{"formula": "Si(100)-(2×1), with one H on each dimer atom, then modified (H replaced by F: 3.4 per nm²)", "case": "recoil ejection of F from the surface, kick along the outward normal to the F atom, which has 1 F-Si bond to the surface and is outermost, 1.18 nm² cell at 0 K", "xc": "r2SCAN molecular dynamics", "remark": "this method missed its lab check on differences between elements' cohesive energies; from the kinematics of one elastic head-on hit from behind, so not a sputtering threshold", "minimum He ion energy to give the threshold recoil [eV]": 11.7, "minimum Ne ion energy to give the threshold recoil [eV]": 6.71, "minimum Ar ion energy to give the threshold recoil [eV]": 7.68, "minimum Kr ion energy to give the threshold recoil [eV]": 11.1, "minimum Xe ion energy to give the threshold recoil [eV]": 15.2, "minimum electron energy to give the threshold recoil [keV]": 55.1}